DFT results

When NbZn2 [No. 191] is calculated with DFT-PBEsol (remark: without LO-TO splitting), the highest zone-center phonon is 267 cm⁻¹.
When NiIn2 [Fm-3m] (+2% biaxial strain in the (001) plane, other dimensions held) is calculated with DFT-r2SCAN (remark: without LO-TO splitting), the highest zone-center phonon is 161 cm⁻¹.
We ran DFT-HSE06 on RbSnH [P21/m] (remark: without LO-TO splitting) and found that its highest zone-center phonon is 1533 cm⁻¹.
When Ga7Sb5As2 [R3m] (at 1 GPa) is calculated with DFT-PBEsol (remark: without LO-TO splitting), the highest zone-center phonon is 256 cm⁻¹.
We ran DFT-PBEsol on MgHgZn2S4 [No. 160] (+2.4% biaxial strain in the (0001) plane, other dimensions held) (remark: without LO-TO splitting) and found that its highest zone-center phonon is 354 cm⁻¹.
When Rh2CuIn3 [No. 65] is calculated with DFT-HSE06 (remark: without LO-TO splitting), the highest zone-center phonon is 193 cm⁻¹.
We ran EAM (force field) on Zr6WPt [No. 139] (at 4.5 GPa) (remark: doubtful: it relaxed to a cell whose proportions differ from the given one's by over 8%; without LO-TO splitting) and found that its highest zone-center phonon is 216 cm⁻¹.
When W3Al4 [No. 139] (on the lattice of W3Si4) is calculated with DFT-r2SCAN (remark: without LO-TO splitting), the highest zone-center phonon is 427 cm⁻¹.
When H4GeNCl3 [No. 146] is calculated with PBEsol+D3(BJ) (remark: without LO-TO splitting), the highest zone-center phonon is 3286 cm⁻¹.
When In2SnTeO8 [Cmmm] (at 2 GPa) is calculated with MACE-MPA-0+D3(BJ) (machine-learned potential) (remark: without LO-TO splitting), the highest zone-center phonon is 732 cm⁻¹.
When TaAgAl [No. 74] is calculated with DFT-r2SCAN (remark: without LO-TO splitting), the highest zone-center phonon is 474 cm⁻¹.
We ran SevenNet-0 (machine-learned potential) on VWCN [No. 38] (remark: without LO-TO splitting) and found that its highest zone-center phonon is 647 cm⁻¹.
We ran PET-OMat-S (machine-learned potential) on Sn3Si4C3 [No. 160] (+3% biaxial strain in the (0001) plane, other dimensions held) (remark: without LO-TO splitting) and found that its highest zone-center phonon is 763 cm⁻¹.
We ran SevenNet-0 (machine-learned potential) on Sr3ZnN [Pm-3m] (remark: without LO-TO splitting) and found that its highest zone-center phonon is 217 cm⁻¹.
When ordered VW0.5Mo0.5 [No. 225] (at 3 GPa) is calculated with DFT-r2SCAN (remark: without LO-TO splitting), the highest zone-center phonon is 299 cm⁻¹.
When NaAu [Fm-3m] is calculated with PET-OMAD-S (machine-learned potential) (remark: without LO-TO splitting), the highest zone-center phonon is 158 cm⁻¹.
When HfNbSe2Te2 [No. 164] (on the lattice of HfTiSe2Te2) is calculated with HSE06+D3(BJ) (remark: without LO-TO splitting), the highest zone-center phonon is 296 cm⁻¹.
When SrSnN2 [No. 122] (on the lattice of CaSnN2) is calculated with DFT-r2SCAN (remark: without LO-TO splitting), the highest zone-center phonon is 751 cm⁻¹.
We ran vdW-DF on NbNi2 [No. 227] (remark: without LO-TO splitting) and found that its highest zone-center phonon is 350 cm⁻¹.
We ran r2SCAN+D3(BJ) on ZrSn2S3Se3 [No. 156] (+1.5% uniaxial strain along [11-20], other dimensions held) (remark: without LO-TO splitting) and found that its highest zone-center phonon is 328 cm⁻¹.
We ran DFT-PBEsol on In4GaAs2Bi3 [No. 160] (remark: without LO-TO splitting) and found that its highest zone-center phonon is 200 cm⁻¹.
When BaHfSe3 [No. 2] is calculated with PET-MAD-S 1.6 (machine-learned potential) (remark: without LO-TO splitting), the highest zone-center phonon is 223 cm⁻¹.
When W3MoS2Se6 [No. 156] (+1.5% biaxial strain in the (0001) plane) is calculated with rVV10 (remark: without LO-TO splitting), the highest zone-center phonon is 391 cm⁻¹.
When RbNaZnF6 [No. 149] (on the lattice of RbNaHgF6) is calculated with DFT-PBEsol (remark: doubtful: a missing or small moment may come from starting with too little spin, or none; without LO-TO splitting), the highest zone-center phonon is 452 cm⁻¹.